DFT results

Q: What does r2SCAN+U give for Cr₂Ge₂O₇ (C2/m, no. 12)?
A: The Pugh's ratio B/G is 2.54, the P-wave velocity VP is 7.47 km/s, the shear sound velocity is 3.80 km/s, the average acoustic velocity is 4.26 km/s, the θ_Debye is 563 K and the κ_min is 1.7 W/mK.

Task: estimate the r2SCAN meta-GGA result for CuRhSnS₄ (Imma, no. 74).
Answer: Pugh's ratio B/G 1.98, P-wave velocity VP 5.53 km/s, shear sound velocity 3.03 km/s, average acoustic velocity 3.38 km/s, θ_Debye 380 K and κ_min 0.92 W/mK

Task: estimate the r2SCAN meta-GGA result for BaSr₂Ca (Fm3̄m, no. 225) (remark: metallic, and in good metals electrons carry most of the heat).
Answer: Pugh's ratio B/G 1.53, P-wave velocity VP 2.90 km/s, shear sound velocity 1.72 km/s, average acoustic velocity 1.90 km/s, θ_Debye 150 K and κ_min 0.25 W/mK

Q: What does r2SCAN meta-GGA give for Sc₂Zr₃Zn₂ (R3m, no. 160) (remark: metallic, and in good metals electrons carry most of the heat)?
A: The Pugh's ratio B/G is 1.95, the P-wave velocity VP is 5.03 km/s, the shear sound velocity is 2.78 km/s, the average acoustic velocity is 3.09 km/s, the θ_Debye is 335 K and the κ_min is 0.78 W/mK.

Q: What does r2SCAN meta-GGA give for AgGa₆Sn (P1̄, no. 2) (remark: metallic, and in good metals electrons carry most of the heat)?
A: The Pugh's ratio B/G is 3.64, the P-wave velocity VP is 3.46 km/s, the shear sound velocity is 1.55 km/s, the average acoustic velocity is 1.75 km/s, the θ_Debye is 193 K and the κ_min is 0.50 W/mK.

Q: What does r2SCAN+rVV10 give for C₄H₅ON₂I (P1̄, no. 2)?
A: The Pugh's ratio B/G is 2.18, the P-wave velocity VP is 2.85 km/s, the shear sound velocity is 1.52 km/s, the average acoustic velocity is 1.70 km/s, the θ_Debye is 224 K and the κ_min is 0.64 W/mK.

Task: estimate the r2SCAN meta-GGA result for Cu₂O (Imma, no. 74).
Answer: Pugh's ratio B/G 3.11, P-wave velocity VP 3.71 km/s, shear sound velocity 1.76 km/s, average acoustic velocity 1.98 km/s, θ_Debye 250 K and κ_min 0.73 W/mK
Experimentally, Cu2O (Pn-3m) has a longitudinal speed of sound of 4.5 km/s (single crystal) and a Debye temperature of 182 K (298 K, from Debye-Waller factor, using heavy-atom mass only, X-ray diffraction).

Task: estimate the r2SCAN+rVV10 result for C28H22N2O18Sm2 (P-1).
Answer: Pugh's ratio B/G 2.17, P-wave velocity VP 4.69 km/s, shear sound velocity 2.51 km/s, average acoustic velocity 2.80 km/s, θ_Debye 392 K and κ_min 1.2 W/mK

Task: estimate the r2SCAN meta-GGA result for MnAu5 (Cmmm) (remark: metallic, and in good metals electrons carry most of the heat).
Answer: Pugh's ratio B/G 6.05, P-wave velocity VP 3.23 km/s, shear sound velocity 1.19 km/s, average acoustic velocity 1.35 km/s, θ_Debye 156 K and κ_min 0.47 W/mK

Q: What does r2SCAN+rVV10 give for HfNb2Te2 (I4/mmm) (remark: metallic, and in good metals electrons carry most of the heat)?
A: The Pugh's ratio B/G is 1.68, the P-wave velocity VP is 3.59 km/s, the shear sound velocity is 2.07 km/s, the average acoustic velocity is 2.30 km/s, the θ_Debye is 241 K and the κ_min is 0.53 W/mK.

Q: What does r2SCAN meta-GGA give for FePdAgAu (P4mm, no. 99) (remark: metallic, and in good metals electrons carry most of the heat)?
A: The Pugh's ratio B/G is 3.42, the P-wave velocity VP is 4.01 km/s, the shear sound velocity is 1.84 km/s, the average acoustic velocity is 2.07 km/s, the θ_Debye is 247 K and the κ_min is 0.69 W/mK.

Q: What does r2SCAN meta-GGA give for BiMo₂S₂ (P2₁/m, no. 11) (remark: metallic, and in good metals electrons carry most of the heat)?
A: The Pugh's ratio B/G is 1.69, the P-wave velocity VP is 4.19 km/s, the shear sound velocity is 2.41 km/s, the average acoustic velocity is 2.67 km/s, the θ_Debye is 292 K and the κ_min is 0.67 W/mK.